DFT results

- CaBeSbH (P3m1): BLYP (remark: doubtful: it includes the strain energy of another functional's geometry) E_f -0.59 eV atom⁻¹
- Ca₂Ir₂In (Immm): SOGGA11 (remark: doubtful: it includes the strain energy of another functional's geometry) E_f -0.40 eV atom⁻¹
- InIr₅ (P3̄m1): MS-PBEl (remark: doubtful: it includes the strain energy of another functional's geometry) E_f 0.19 eV atom⁻¹
- Ca₄Co₃Ir₃Pb₂ (R3̄m), 2/2 superlattice: MACE-MPA-0 (machine-learned potential) E_f -0.09 eV atom⁻¹
- LaYCd₆ (P4/mmm), 1/1 superlattice: PBEsol E_f -0.31 eV atom⁻¹
- SrCuGaN (P4/nmm): HSE06 E_f -0.38 eV atom⁻¹
- Ag2AlGaS4 (P3m1), 2 + 2 superlattice: LDA (remark: doubtful: it includes the strain energy of another functional's geometry) E_f -0.66 eV atom⁻¹
- FeCo2Pt2Pd3 (I4mm), 1 + 1 superlattice: r2SCAN (remark: doubtful: it includes the strain energy of another functional's geometry) E_f -0.09 eV atom⁻¹
- MoTaO₄ (P2/m): rev-vdW-DF2 E_f -2.16 eV atom⁻¹
- ZnCdC₂N₄ (R3̄m), 1/1 superlattice: rVV10 E_f -0.03 eV atom⁻¹
- Ti₄GeBCP (P3m1), 1/1 superlattice: r2SCAN E_f -0.89 eV atom⁻¹
- Ni₄CuAu (P3̄m1), 1/1 superlattice: r2SCAN (remark: doubtful: it includes the strain energy of another functional's geometry) E_f 0.19 eV atom⁻¹
- Co₄NiPt (Pmn2₁), 2/2 superlattice: PBEsol E_f -0.03 eV atom⁻¹
- SrNiPtGe (P2/m), 1 + 1 superlattice: rev-vdW-DF2 (remark: doubtful: it includes the strain energy of another functional's geometry) E_f -0.56 eV atom⁻¹
- Ti₂Zn₃Rh₃ (R3̄m), 2/2 superlattice: PET-OMat-S (machine-learned potential) E_f -0.48 eV atom⁻¹
- chalcopyrite MgSnSb₂: PBEsol E_f -0.10 eV atom⁻¹
- Al₂Te₃ (I4₁md): WC E_f -0.37 eV atom⁻¹; vs experimental value: Al2Te3 (phase not stated): formation enthalpy = -78 kcal/mol (298 K, combustion microbomb calorimetry)
- La₂MnRh₂ (Immm): BEEF-vdW (remark: doubtful: it includes the strain energy of another functional's geometry) E_f -0.54 eV atom⁻¹
- FeNiZn₄Cd₂ (P4/mmm): PBEsol E_f 0.06 eV atom⁻¹
- NiGe2 (Fm-3m): rSCAN E_f -0.11 eV atom⁻¹
- Cr₂Co₂SiGe (P3̄m1), 4/4 superlattice: PBEsol E_f -0.24 eV atom⁻¹
- Ti2Fe2Ni2GaAl (P-4m2): r2SCAN (remark: doubtful: it includes the strain energy of another functional's geometry) E_f -0.43 eV atom⁻¹
- K₂Rh₂SeS₃ (Cm): PBEsol E_f -0.80 eV atom⁻¹
- Ti₃Pt (Pm3̄m): PBEsol E_f -0.50 eV atom⁻¹
- Mn2B (I4/mcm): PBEsol E_f -0.49 eV atom⁻¹; vs experimental value: formation enthalpy = -91.6 kJ/mol (tetragonal, 298 K)
- Mg₄PdPtCu₆ (R3̄m), 1/1 superlattice: r2SCAN E_f -0.33 eV atom⁻¹
- Th₂CuAgAs₂O₂ (P4̄m2): SevenNet-l3i5 (machine-learned potential) E_f -1.85 eV atom⁻¹
- Rh2CoAl3 (Cmmm): SevenNet-l3i5 (machine-learned potential) E_f -0.96 eV atom⁻¹
- Ag₂CuNiIn₄ (P6̄m2), 1/1 superlattice: HSE06 E_f 0.03 eV atom⁻¹
- BiSbTe₂Se₂ (Cm), 1/1 superlattice: r2SCAN E_f -0.22 eV atom⁻¹
- NaSrHgBi (F4̄3m): RPA@r2SCAN E_f -0.69 eV atom⁻¹
- In₂AsP (Cm): PET-OMat-S (machine-learned potential) E_f -0.22 eV atom⁻¹